Calculated properties

formula	space group	system	theory	remark	result
baddeleyite-type hafnium oxide	-	Sc–La defect pair (ScHf–LaHf), charge -1, spin 1/2, about C1 symmetry, nucleus: Hf with 7 O at 2.01 to 2.32 Å, 2.07 Å from the atom with the most spin	HSE06	this charge is never the stable one	site spin magnetisation (Voronoi-cell integration) -0.015 electrons; site-projected net spin of s character (PAW sphere) -0.001 electrons; integrated p spin density inside the atomic PAW sphere -0.001 electrons; N_d↑ − N_d↓ in the atom's PAW sphere -0.015 electrons
zinc-blende GaP	F-43m	Cu on Ga's site, charge -1, spin 1/2, about C1 symmetry, nucleus: P with 1 Cu at 2.29 Å and 3 Ga at 2.32 to 2.35 Å, 2.29 Å from the atom with the most spin	r2SCAN on HSE06 geometries	-	site spin magnetisation (Voronoi-cell integration) 0.052 electrons
disilicon dinitride oxide (Si2N2O)	Cmc21	Co atom occupying a Si lattice site (CoSi), charge -2, spin 3/2, about C1 symmetry, nucleus: Si with 1 O at 1.56 Å and 3 N at 1.74 to 1.75 Å, 3.13 Å from the atom with the most spin	r2SCAN on HSE06 geometries	-	site spin magnetisation (Voronoi-cell integration) 0.009 electrons
cubic gallium arsenide	-	vanadium atom occupying a Ga lattice site, charge -1, spin 3/2, about C3v symmetry, nucleus: V with 4 As at 2.50 to 2.51 Å, part of the defect and with the most spin	DD-PBE0 on HSE06 geometries	-	site spin magnetisation (Voronoi-cell integration) 2.658 electrons
monoclinic ZrO2	P21/c	Ti on Zr's site next to interstitial F, charge -2, spin 1/2, about C1 symmetry, nucleus: Ti with 7 O at 1.97 to 2.44 Å, part of the defect and with the most spin	DD-PBE0 on HSE06 geometries	-	site spin magnetisation (Voronoi-cell integration) 0.895 electrons
4H-silicon carbide	P63mc	Ga–Be defect pair (GaSi–BeSi), 4H polytype, charge 0, spin 1/2, on the hexagonal site of Si and the hexagonal site of Si, about C1 symmetry, nucleus: Si with 4 C at 1.86 to 1.90 Å, 1.86 Å from the atom with the most spin	DD-PBE0 on HSE06 geometries	not fully relaxed; probably depends on the cell's size	site spin magnetisation (Voronoi-cell integration) 0.000 electrons
diamond-cubic Ge	Fd-3m	Ga on Ge's site next to a vacancy of Ge, at the measured lattice, charge 0, spin 1/2, about Cs symmetry, nucleus: Ge with 4 Ge at 2.45 to 2.46 Å, 6.29 Å from the atom with the most spin, mean of 2 alike	DD-PBE0 on HSE06 geometries	sensitive to the k-mesh	site spin magnetisation (Voronoi-cell integration) 0.018 electrons
HfSiO4	I41/amd	Co on Hf's site, charge -1, spin 2, about C2v symmetry, nucleus: Co with 6 O at 2.03 to 2.12 Å, part of the defect and with the most spin	r2SCAN on HSE06 geometries	-	site spin magnetisation (Voronoi-cell integration) 3.143 electrons